Simulation summary

formula; symmetry; case; method; remark; result
substitutional niobium (Nb_Hf) near the interface in an amorphous HfO2-on-SiO2 stack, both layers amorphous; -; at a depth of 0.2 Å in amorphous HfO2 from interface 2, 7-fold coordinated by O; TASK; "one site in one model; includes a wider rearrangement of the stack; not converged with the cell's size; the same calculation in HSE06 missed its lab check"; "effective Hubbard correlation energy U of the defect at charge -2 -1.19 eV; effective Hubbard correlation energy U of the defect at charge -3 2.03 eV"
osmium monosilicide (OsSi); Pm-3m; isolated [110] wire in vacuum, 0.97 nm in diameter,, 24-atom Os12Si12 repeat unit; RPBE on rescaled r2SCAN geometries; this method missed its lab check on elements' work functions; work function 4.44 eV
SiH2I2* → SiH2I* + I* over Si-terminated CoSi2(111) in the presence of 1.8 PF3 per nm²; -; cell cross-section 1.12 nm^2; rev-vdW-DF2; this method missed its lab check on clean surfaces' barriers; "activation energy (E_a) relative to the adsorbed reactant state 0.56 eV; reverse activation barrier from the separately adsorbed products 1.66 eV; coverage-induced shift of the transition-state energy from its clean-surface value, both relative to the gas phase 0.09 eV"
the reaction Mo((CH3)3CN)2(N(CH3)2)2* → Mo((CH3)3CN)2(N(CH3)2)* + N(CH3)2* on Mo(321) precovered with 9.0 NH per nm²; -; 1.67 nm² cell; RPBE//rev-vdW-DF2; "the layer rearranges into a higher form than its reference, and a lower one may exist; the search may have missed a lower arrangement of the layer"; coverage-induced shift of the transition-state energy from its clean-surface value, both relative to the gas phase 1.51 eV
dissociation of adsorbed CCHCHCCHC to adsorbed CCHCHC and CHC on the Rh(111) surface with CO preadsorbed at a coverage of 4.0 nm⁻²; -; cell cross-section 1.01 nm^2; harmonic transition-state theory on optB88-vdW//rev-vdW-DF2; the same calculation in rev-vdW-DF2 missed its lab check on clean surfaces' barriers; "decadic logarithm of the forward rate coefficient in s⁻¹ at 200 °C -0.7; decadic logarithm of the forward rate coefficient in s⁻¹ at 300 °C 1.9; decadic logarithm of the forward rate coefficient in s⁻¹ at 400 °C 3.7; log10 of the reverse rate constant in s⁻¹ at 300 °C, per site at unit coverages 3.4"
clean Al(111); -; ordered monolayer of the thiol C8H18S (R-SH → RS* + ½ H2, R = octyl), 4.84 molecules/nm², 1 per cell; BEEF-vdW on rev-vdW-DF2 geometries; "this kind of calculation missed its lab check; such changes were mostly too negative; a thicker slab binds a little more weakly"; Φ_coated − Φ_uncoated -0.79 eV
2-atom Nb cluster on clean beta-phase Si3N4(0001); -; lowest-energy structure found, unreacted with the surface; HSE06+D3(BJ)//r2SCAN+rVV10; "the same calculation in r2SCAN+rVV10 missed its lab check; an atom lies within the surface; rests on an intact structure that is metastable against reacting with the surface; the surface is metastable, as it has a lower form"; "E_b/n relative to isolated adatoms (positive = attractive) -0.12 eV; detachment energy of one atom to an isolated adatom -0.24 eV"
B3 aluminum arsenide; -; point defect P(i); DD-RSH-CAM; "a lower state may be missing; the guest may have taken a host atom's site; a charge may not be stable; this method missed its lab check"; "trap level E_t − E_v (3+/+) 0.16 eV; trap depth E_c − E_t (3+/+) 2.08 eV"